First-principles data

Compound  System  Theory  Remark  Result
OH-terminated α-cristobalite SiO2(101) with 4.9 single Si-OH groups per nm²  band of the O-H stretch of hydrogen-bonded OH bonded to Si (the higher in wavenumber of 2 such; one mode per cell) at the reacting site after the step O-SiH2I* + H2O → O-SiH2(OH)* + HI (earlier: SiH2I2 binds at O-H and loses I as HI), 1.6 nm² per periodic cell  r2SCAN+rVV10  the product may have lower forms  average length of the stretching bonds 0.973 Å; interatomic force constant along the bond axis, from the Cartesian Hessian 44.3 eV/Å²; H···O H-bond distance 1.97 Å
silicon (001) (clean, 2x1 reconstruction)  band of the symmetric Si-H stretch of SiH2 bonded to C and Si (one mode per cell) at the reacting site after the step Si2H6(g) → Si2H5* + H* (at the two atoms of one dimer (bare Si and bare C)), 2.4 nm² per periodic cell  rev-vdW-DF2  the product may have lower forms  average length of the stretching bonds 1.502 Å
β-phase Si3N4 (0001) surface with areal densities of 6.0 NH2/nm² and 6.0 NH/nm²  band of the antisymmetric N-H stretch of hydrogen-bonded NH2 bonded to N (mixed with the N-H stretch of NH bonded to Mo and N; one mode per cell) at the reacting site after the step N-MoF5* + N2H4 → N-MoF4(NHNH2)* + HF (earlier: MoF6 binds at N-H and loses F as HF; one surface proton had also moved), 1.5 nm² per periodic cell  r2SCAN+rVV10  the product may have lower forms  average length of the stretching bonds 1.017 Å; interatomic force constant along the bond axis, from the Cartesian Hessian 39.6 eV/Å²; weight of the assigned motion in the band 59 %; H···F H-bond distance 1.93 Å